Computed values

formula  symmetry  system  theory  remark  result
4H-SiC  P63mc  Be on Si's site next to S on C's site, in its lowest form at each charge  HSEsol  not checked against measurements  (+/0) charge transition level above the VBM 0.07 eV; pressure coefficient of the energy separation from the VBM up to the (+1/0) level -3 meV/GPa; ∂(E$_{CBM}$ − ε(+1/0))/∂P 5 meV/GPa
ferroelectric Pca2_1 Hf$_{0.5}$Zr$_{0.5}$O$_2$(001) film sandwiched between Mo(110) electrodes under short-circuit conditions  -  8 cation planes thick, ordered alloy, bcc Mo strained to fit the film, abrupt single-domain model, polarization counted from cubic fluorite, with Hf in place of all the outermost cations at its top interface, polarized away from the top interface  r2SCAN+rVV10  not checked against measurements  mid-film out-of-plane polarization as a fraction of the bulk value 101 %
4-atom Re cluster on the Rh(111) surface  -  most favorable adsorption geometry found, cluster unreacted with the surface  r2SCAN+rVV10  this method missed its lab check; the slab's magnetism may be an artefact  per-atom dissociation energy of the supported cluster into isolated adatoms 1.05 eV; binding energy of one atom to the rest of the adsorbed cluster, relative to an isolated adatom (positive if bound) 1.51 eV; energy per atom above the bulk-metal reference 1.71 eV; E$_{bind}$ per atom, free-atom reference (positive = stable) 6.25 eV; fragmentation energy, N → 2 + 2 atoms, both fragments adsorbed 2.38 eV
Si(100)-(2×1) with coadsorbed OH and H (one pair per dimer, all OH along one edge of the dimer row)  -  band of the O-H stretch of OH bonded to Si (one mode per cell) at the reacting site before the step O-H* + O-MoO2Cl* → (O)2MoO2* + HCl (earlier: MoO2Cl2 binds at O-H and loses Cl as HCl), computational cell 1.2 nm² in area  r2SCAN+rVV10  -  mean bond length ⟨r⟩ of the stretching bonds 0.963 Å; longitudinal Cartesian force constant between the bonded atoms 49.3 eV/Å²